Calculations on the (010) surface of monoclinic Ag<sub>2</sub>CuSn in P2<sub>1</sub>/m, monoclinic (thickness t = 4.6 Å) with PET-OMAD-S (machine-learned potential) yield a surface energy per unit area of 0.84 J/m².
Calculations on a two-dimensional structure of triclinic SbAsP<sub>2</sub> in P1, triclinic (number of layers: 1) with PBE+D3 (remark: doubtful) yield an IP of 3.92 eV.
Calculations on trigonal Al<sub>5</sub>InSb<sub>6</sub> in P31m, trigonal with PBE+D4 yield a calculated minimum direct energy gap of 0.918 eV.
Calculations on the (100) surface of orthorhombic TaW in Cmmm, orthorhombic (thickness t = 4.8 Å) with PBEsol yield an electron work function of 3.84 eV.